First-principles data

Formula  Space group  System  Theory  Result
Cs2VCl4Br2  I4/mmm  -  GGA-PBEsol  volume 30.1 A^3/atom
MnBiSe2Br  -  (001) surface slab, ca. 13 Å thick, outermost bismuth exchanged for indium  HSE12  maximum local spin moment 4.476 μ_B
AgCu8In3  Cm  neutral indium vacancy (V_In) (next to 3 Ag, 12 Cu and 1 In), 36 atoms/cell  r²SCAN  DOS within ~0.4 eV of E_F 0.346 states/eV per atom
HfZr2TiS8  Cm  neutral hafnium-on-zirconium antisite (Hf_Zr) (site 2 of 2), 24 atoms per supercell, pure elements as reference  rVV10  ΔE_f 0.00 eV
FeAl6  Cmcm  gallium-on-aluminum substitution (Ga_Al) (site 2 of 3), 1 out of 24  GGA-PBEsol  energy of substitution 0.08 eV
ZrCrMo5P4  Amm2  -  AM05  computed band gap 0.00 eV
Ca2ZrO4  Pbam  (100) slab, 11.4 Å thick  HISS  computed band gap 4.41 eV
Ti3NbGe8  C222  hafnium-on-niobium substitution (Hf_Nb), 1 out of 4  HSE  DOS within ~0.4 eV of E_F 0.234 states/eV per atom
tricopper silicide  Pm-3m  (311) slab, 9.7 Å thick  WC  work function Φ 4.54 eV
SnSiGe2  Pmc21  In substituting for Sn (site 2 of 2), 1 in 8  r²SCAN  a-axis length 4.087 Å; cell length b 8.275 Å; c lattice constant 11.72 Å; doped-site bond distance d_avg, averaged over the 4 nearest neighbours 2.581 Å; relative variation of the volume per atom -0.138 %
YInSe2  R3m  (11-20) slab, 4.0 Å thick  HISS  computed band gap 3.05 eV
AgInS2  Pmn21  -  r²SCAN  DOS within ~0.4 eV of E_F 0.055 states/eV per atom